Simulation summary

formula	space group	case	theory	remark	result
Si4O5N2 (amorphous)	-	reaction Si-O + NH3 → Si-NH2 + H-O of one molecule with one Si-O bond, site selected as typical, Si–O distance 1.61 Å, first shell of 3 O and 1 N for the attacked Si and 2 Si for the leaving O, Si–O–Si = 131°	r²SCAN on r²SCAN+rVV10 geometries	barely checked against measurements; a learned potential made the glass; probably about 0.2 eV too low, to judge by coupled cluster on molecules; the attacked bond doesn't fully break	transition-state energy (relative to the free gas and the empty glass) 2.12 eV; activation barrier (from the molecule's lowest state beside the bond) 1.79 eV
pristine rhodium (111) substrate	-	Hf atom (bonded to 3 N and 5 C) of intact adsorbed HfCp(NMe2)3, surface coverage 1.01 nm⁻²	RPBE ΔSCF on r²SCAN+rVV10 geometries	its lab check passed, but had no case like this; its calibration, in a metal, may not carry over; less sure for a transition metal in a compound	core-level Hf 4f7/2 binding energy (from the Fermi level, calibrated to one measured line) 15.76 eV
Zn substituting for Al at the Σ3 (112)[1-10] symmetric tilt grain boundary in CsCl-type RuAl	-	boundary loaded with 2.29 solute atoms per nm²	PBEsol + Landauer transport	the same calculation in r2SCAN missed its lab check on pure metals' clean boundaries; may not be converged	specific resistance added to the clean boundary's 0.037 fΩ m²; specific resistance 0.659 fΩ m²; mean electron reflection probability 47.4 %; Landauer conductance per area 0.7197 ×10¹⁵ S/m²
amorphous In-Ga-O with In:Ga = 1:5	-	nearest metal to an H on metal at interstitial H (charge -1)	r²SCAN ΔSCF	not checked against measurements; a learned potential made the glass; some sites include a lasting rearrangement of the glass; most sites probably have a lower form	scatter (1σ) of the core-level Ga 2p binding-energy shift (over 8 sites where that is Ga) 0.11 eV
disordered RuO2 layer on Ru(0001), with 3.8 OH per nm² (a model of ruthenium's native oxide)	-	WF6 adsorbed, 1.57 nm² periodic slab, gas held at 10 Pa	transition-state theory on r²SCAN+rVV10	not checked against measurements; includes a rearrangement of the surface; one patch of a glass that a learned potential made	log10 of the equilibrium fractional coverage by the intact molecule, ignoring reactions (250 °C) -1.5
hexagonal La2O3	P-3m1	interstitial Au atom	DD-RSH-CAM	a further charge may be stable; a lower state may be missing; this method missed its lab check	highest stable charge 3 e; lowest stable charge -1 e
NiAs-type PtBi	P63/mmc	(10-10) top surface, current along [-12-10], single crystal with fully diffuse surfaces	r²SCAN + a Boltzmann size-effect model	not checked against measurements; its bulk resistivity comes from a calculation that missed its lab check	thin-film resistivity at 295 K (5 nm thick) 17.7 μΩ cm; thin-film resistivity at 295 K (10 nm thick) 14.3 μΩ cm; thin-film resistivity at 295 K (20 nm thick) 12.3 μΩ cm
cleavage of the Ge–Si bond by aqueous F⁻ in the GeH(OH)2-SiH3 cluster model of SiGe	-	explicit solvation by 3 further H2O, 1 mol dm⁻³ etchant, direct mechanism involving no adduct, as an alternative to the lowest route found	ωB97M-V/SMD//B3LYP-D4	this method missed its lab check; ωB97M-V's barriers for Ge and SiGe are far above those from measured etch rates	Gibbs energy barrier at 25 °C (largest rise from the reactants or any minimum reached first) 132.6 kJ/mol
gaseous RuOBr⁻	-	quintet, anion of: bromooxoruthenium	PBE0-D3(BJ)//ωB97X-D3(BJ)	the singlet is spin-contaminated, so the true gap may differ much	electronic energy of the singlet relative to the quintet 0.56 eV
few-layer MoS2 (5 layers, stacking order AbA-BcB-AbA-BaB-AcA)	-	bottom-up stacking notation, uppercase anions	HSE06 on r²SCAN+rVV10 geometries	not checked against measurements	computed band gap 1.52 eV
the aqueous conversion of [Ce(C6H5O2)(H2O)7]²⁺ (tricapped trigonal prismatic, doublet, ligand bound by 1 phenolic O and 1 phenolic OH, protonated at coordinated phenolic O) to [Ce(C6H5O2)(H2O)7]²⁺ (dodecahedral, doublet, ligand bound by 1 phenolic O, protonated at phenolic O)	-	ligand, in any protonation state: catecholate	ωB97M-V/SMD//B3LYP-D4 with 12 explicit outer waters and a learned potential's vibrations	not checked against measurements; unsure by about 10 kJ/mol	standard Gibbs energy change at 25 °C 13.0 kJ/mol
formation of SiCl3 and NH3 from SiHCl3 and NH2 via gas-phase abstraction	-	-	transition-state theory with Eckart tunneling on r²SCAN-D4//ωB97X-D3(BJ)	-	log10 of the rate constant in cm³ molecule⁻¹ s⁻¹ (100 °C, high-pressure limit) -12.3; log10 of the rate constant in cm³ molecule⁻¹ s⁻¹ (200 °C, high-pressure limit) -12.3; log10 of the rate constant in cm³ molecule⁻¹ s⁻¹ (300 °C, high-pressure limit) -12.3; log10 of the rate constant in cm³ molecule⁻¹ s⁻¹ (400 °C, high-pressure limit) -12.3
reduced-density amorphous InGaZnO4 (ρ = 5.24 g cm⁻³)	-	Zn atom (bonded to 4 O; 3.43 Å from the defect) at interstitial H (charge -1; as H on metal; nearest metals Ga at 1.5 Å, Zn at 2.7 Å, Ga at 2.8 Å, Ga at 3.0 Å and In at 3.0 Å)	LAK on r²SCAN geometries	such values missed their lab check; a learned potential made the glass; usually not the lowest form at this charge	quadrupole coupling C_Q of ⁶⁷Zn -25.0 MHz
MoO2Cl2 adsorbed on diamond(100)-(2×1) with one H on each dimer atom	-	molecular adsorption, coverage 0.99 nm⁻²	r²SCAN+rVV10	-	net Bader charge on the adsorbate -0.03 e; vacuum level shift on adsorption 0.27 eV
amorphous Al2O3 with 7.2 F/nm²	-	reaction Al(Me2amd)2* + F* + H(Me2amd)(g) → Al(Me2amd)3* + HF(g) (Me2amd = N,N'-dimethylacetamidinate) at a top Al atom (originally bonded to 2 O and 2 F), 1.11 nm² surface cell	RPBE//r²SCAN+rVV10	not checked against measurements; crowded by its periodic images; one patch of a glass that a learned potential made; the surface is metastable, as it has a lower form	reaction energy of the ligand's uptake 1.54 eV
Hf2PbC	P63/mmc	(10-10) single crystal, in-plane transport perpendicular to [-12-10], fully diffuse surface scattering (p = 0)	r²SCAN + a Boltzmann size-effect model	not checked against measurements; its bulk resistivity comes from a calculation that missed its lab check	thin-film resistivity at 295 K (5 nm thick) 88.3 μΩ cm; thin-film resistivity at 295 K (10 nm thick) 71.3 μΩ cm; thin-film resistivity at 295 K (20 nm thick) 61.7 μΩ cm